Calculated properties

[PBE] BaCaSi4 [P2/m], +2% uniaxial strain along [010]: density of states within about 0.2 eV of the Fermi level = 0.211 states/eV per atom, energy relative to the unstrained cell = 2.566 meV/atom, uniaxial stress, positive in tension = 1.626 GPa
[PBEsol] rutile tin dioxide, +1.5% axial strain along [100] at fixed cross-section: computed band gap = 0.87 eV [measured: SnO2 (P42/mnm): band gap = 3.5 eV (n-type electrode)]
[MACE-MPA-0+D3(BJ) (machine-learned potential)] HfSSe [P3m1], 25% unlike-species pairs, P3m1 ordering: volume = 22.7 Å³ per atom
[r2SCAN+D3(BJ)] LiAsF4 [C2/m] (remark: doubtful): hole mass (harmonic mean over directions) = 3.622 m_e